Calculated properties

HSE06 predicts that a Si dangling bond (backed by two C and one N) with added H near the interface of nitrided SiO2 on 4H-SiC(11-20) (0.7 Å into the 4H-SiC from interface 1) (remark: one site in one model; a lower structure may be missing; this method missed its lab check) has an energy required to remove the H atom to a free neutral atom at fixed defect charge 0 of 3.94 eV, a H binding energy E_b (vs. free atom, positive = bound, E_F at the 4H-SiC VBM) of 2.55 eV, a BE w.r.t. free H atom (positive = bound, midgap E_F in 4H-SiC) of 3.94 eV and a binding energy relative to an isolated H atom with the Fermi level at the conduction band minimum of 4H-SiC (positive = bound) of 3.57 eV.

HISS predicts that near-interfacial V_O defect with one H atom added, a-SiO2 on a-InGaZnO4, model #2 (3.4 Å into the amorphous InGaZnO4 from interface 2) (remark: one site in one model; includes a wider rearrangement of the stack; a lower structure may be missing; the passivant doesn't stay bonded at the defect; not checked against measurements) has an energy required to remove the H atom to a free neutral atom at fixed defect charge +2 of 2.99 eV.

HSE06+D3(BJ) gives an O dangling bond (back-bonded to two Hf atoms) with added H near the amorphous HfO2/monolayer WSe2 interface (1.2 Å into the amorphous HfO2 from interface 2) (remark: one site in one model; a lower structure may be missing; not checked against measurements) an energy required to remove the H atom to a free neutral atom at fixed defect charge 0 of 5.29 eV, a binding energy (positive if bound) relative to a free H atom (Fermi level at the VBM of monolayer WSe2) of 4.60 eV, a binding energy (positive if bound) relative to a free H atom (Fermi level at mid-gap of monolayer WSe2) of 3.72 eV and a binding energy (positive if bound) relative to a free H atom (Fermi level at the CBM of monolayer WSe2) of 2.85 eV.

HSE06 gives oxygen vacancy with incorporated hydrogen near the interface between amorphous HfO2 and the amorphous InGaZnO4 beneath it (5.7 Å into the amorphous HfO2 from interface 1) (remark: one site in one model; a lower structure may be missing; the passivant doesn't stay bonded at the defect; includes a wider rearrangement of the stack; not checked against measurements) an energy required to remove the H atom to a free atom, with the Fermi level at the VBM of amorphous InGaZnO4 of 5.90 eV, a binding energy of H relative to a free H atom (positive if bound), Fermi level at midgap of amorphous InGaZnO4 of 4.59 eV and a binding energy of H relative to a free H atom (positive if bound), Fermi level at the CBM of amorphous InGaZnO4 of 3.28 eV.

HISS gives oxygen vacancy with incorporated hydrogen near the interface between amorphous Al2O3 and the amorphous InGaZn4O7 beneath it (0.4 Å into the amorphous Al2O3 from interface 2) (remark: one site in one model; a nearby site is lower; a lower state of another sort isn't counted; includes a wider rearrangement of the stack; an unsure charge correction; a lower structure may be missing; the passivant doesn't stay bonded at the defect; not checked against measurements) an energy required to remove the H atom to a free atom, with the Fermi level at the VBM of amorphous InGaZn4O7 of 7.06 eV, a binding energy of H relative to a free H atom (positive if bound), Fermi level at midgap of amorphous InGaZn4O7 of 5.36 eV and a binding energy of H relative to a free H atom (positive if bound), Fermi level at the CBM of amorphous InGaZn4O7 of 3.66 eV.

r²SCAN gives oxygen vacancy with incorporated hydrogen near the interface between amorphous Al2O3 and the amorphous InGaZnO4 beneath it (6.4 Å into the amorphous InGaZnO4 from interface 1) (remark: one site in one model; the defect moves or rebonds away from this site; a lower structure may be missing; the passivant doesn't stay bonded at the defect; includes a wider rearrangement of the stack; not checked against measurements) an energy required to remove the H atom to a free atom, with the Fermi level at the VBM of amorphous InGaZnO4 of 4.47 eV, a binding energy of H relative to a free H atom (positive if bound), Fermi level at midgap of amorphous InGaZnO4 of 3.71 eV and a binding energy of H relative to a free H atom (positive if bound), Fermi level at the CBM of amorphous InGaZnO4 of 2.96 eV.

HISS gives oxygen vacancy with incorporated hydrogen near the interface between amorphous Al2O3 and the amorphous In3GaZn2O8 beneath it (0.4 Å into the amorphous Al2O3 from interface 1) (remark: one site in one model; a lower structure may be missing; the passivant doesn't stay bonded at the defect; includes a wider rearrangement of the stack; its depth differs with its charge; not checked against measurements) an energy required to remove the H atom to a free atom, with the Fermi level at the VBM of amorphous In3GaZn2O8 of 5.61 eV, a binding energy of H relative to a free H atom (positive if bound), Fermi level at midgap of amorphous In3GaZn2O8 of 4.02 eV and a binding energy of H relative to a free H atom (positive if bound), Fermi level at the CBM of amorphous In3GaZn2O8 of 2.43 eV.

r²SCAN predicts that an ordinary bond between two Si atoms with extra H close to where SiO2 meets the (001) face of silicon (interface model 3) (1.6 Å into the Si from interface 1) (remark: one site in one model; the defect moves or rebonds away from this site; not checked against measurements) has an energy required to remove the H atom to a free neutral atom at fixed defect charge +1 of 3.16 eV and an energy required to remove H as a free atom with E_F at the top of the Si valence band of 1.94 eV.

HISS gives oxygen vacancy with incorporated hydrogen near the interface between amorphous Al2O3 and the amorphous InGa3Zn2O8 beneath it (2.0 Å into the amorphous Al2O3 from interface 1) (remark: one site in one model; includes a wider rearrangement of the stack; not checked against measurements) an energy required to remove the H atom to a free neutral atom at fixed defect charge +1 of 3.84 eV.

HSE06 gives Ge_Ga with added H near the a-HfO2/a-InGa3Zn2O8 interface (3.3 Å into the amorphous InGa3Zn2O8 from interface 1) (remark: one site in one model; includes a wider rearrangement of the stack; not checked against measurements) an energy required to remove the H atom to a free atom, with the Fermi level at the VBM of amorphous InGa3Zn2O8 of 5.63 eV, a binding energy of H relative to a free H atom (positive if bound), Fermi level at midgap of amorphous InGa3Zn2O8 of 4.20 eV and a binding energy of H relative to a free H atom (positive if bound), Fermi level at the CBM of amorphous InGa3Zn2O8 of 2.77 eV.

HSE06 gives an amorphous Al2O3/bixbyite In2O3(001) heterostructure containing a near-interface Zn_In center with extra H (3.9 Å into the bixbyite In2O3 from interface 1) (remark: one site in one model; not checked against measurements) an energy required to remove the H atom to a free neutral atom at fixed defect charge +1 of 4.12 eV, an energy required to remove the H atom to a free neutral atom at fixed defect charge 0 of 4.95 eV, an energy gained by binding a free H atom with the Fermi level at the top of the valence band of bixbyite In2O3 of 5.02 eV, a H removal energy referenced to the free atom at E_F = (E_c + E_v)/2 of bixbyite In2O3 (positive if bound) of 4.51 eV and an energy cost of removing the bound H as a free atom with E_F at the conduction band edge of bixbyite-phase In2O3 of 3.21 eV.

HSE06 gives N_O with added H near the a-HfO2/a-InGaZn4O7 interface (2.7 Å into the amorphous InGaZn4O7 from interface 1) (remark: one site in one model; not checked against measurements) an energy required to remove the H atom to a free neutral atom at fixed defect charge 0 of 4.25 eV and a binding energy of H relative to a free H atom (positive if bound), Fermi level at the CBM of amorphous InGaZn4O7 of 3.73 eV.

HISS predicts that Al_In with added H near the a-HfO2/a-In2O3 interface (6.7 Å into the amorphous In2O3 from interface 1) (remark: one site in one model; not checked against measurements) has an energy required to remove the H atom to a free atom, with the Fermi level at the VBM of amorphous In2O3 of 6.10 eV, a binding energy of H relative to a free H atom (positive if bound), Fermi level at midgap of amorphous In2O3 of 4.62 eV and a binding energy of H relative to a free H atom (positive if bound), Fermi level at the CBM of amorphous In2O3 of 3.14 eV.

HSE06 gives Al on In's site with added H near the interface of amorphous HfO2 on amorphous In3GaZn2O8 (1.5 Å into the amorphous In3GaZn2O8 from interface 1) (remark: one site in one model; includes a wider rearrangement of the stack; the passivant doesn't stay bonded at the defect; not checked against measurements) an energy required to remove the H atom to a free atom, with the Fermi level at the VBM of amorphous In3GaZn2O8 of 4.24 eV.

HSE06 predicts that oxygen vacancy with incorporated hydrogen near the interface between amorphous HfO2 and the amorphous SiO2 beneath it (0.3 Å into the amorphous HfO2 from interface 1) (remark: one site in one model; a lower structure may be missing; not checked against measurements) has a binding energy of H relative to a free H atom (positive if bound), Fermi level at midgap of amorphous HfO2 of 2.81 eV.

HISS gives an As dangling bond (backed by one Al, one Ga and one In) with added H near the interface of Al2O3 on As-terminated In0.5Ga0.5As(001) (0.8 Å into the In0.5Ga0.5As from interface 2, the lower As-terminated (001) face of In0.5Ga0.5As against Al2O3) (remark: one site in one model; the defect moves or rebonds away from this site; a lower structure may be missing; not checked against measurements) a H binding energy E_b (free-atom reference, E_F at the In0.5Ga0.5As VBM, positive = bound) of 2.04 eV and an energy gain on capture of a neutral H atom from vacuum (Fermi level at the centre of the In0.5Ga0.5As gap, positive if exothermic) of 2.46 eV.

HISS predicts that an N dangling bond (backed by three Ga) with added H near the interface of Al2O3 on Al0.25Ga0.75N(0001) (1.2 Å into the Al0.25Ga0.75N from interface 2, the N face, (000-1), of Al0.25Ga0.75N against Al2O3) (remark: one site in one model; a lower structure may be missing; not checked against measurements) has an energy required to remove the H atom to a free neutral atom at fixed defect charge 0 of 4.83 eV, a H binding energy E_b (free-atom reference, E_F at the Al0.25Ga0.75N VBM, positive = bound) of 4.83 eV, an energy gain on capture of a neutral H atom from vacuum (Fermi level at the centre of the Al0.25Ga0.75N gap, positive if exothermic) of 4.52 eV and a H binding energy E_b (free-atom reference, positive if bound, E_F at the Al0.25Ga0.75N CBM) of 2.22 eV.

HSE06 gives a near-interface Si DB (three Si back bonds) with extra H in HfO2/Si(001) (0.7 Å into the Si from interface 2, the lower (001) face of Si against HfO2) (remark: one site in one model; a lower structure may be missing; this method missed its lab check) an energy required to remove the H atom to a free neutral atom at fixed defect charge 0 of 3.42 eV, an energy required to remove H as a free atom with E_F at the top of the Si valence band of 3.42 eV, an energy gained on binding a free hydrogen atom when the Fermi level lies at silicon mid-gap of 2.91 eV and a binding energy E_b with respect to a free H atom (E_F at the Si CBM, E_b > 0 if bound) of 2.35 eV.

HSE06 gives an O vacancy with added H near the interface of Si4O5N2 on Si(001) (0.3 Å into the amorphous Si4O5N2 from interface 1) (remark: one site in one model; its depth differs with its charge; not checked against measurements) a binding energy E_b with respect to a free H atom (E_F at the Si CBM, E_b > 0 if bound) of 1.98 eV.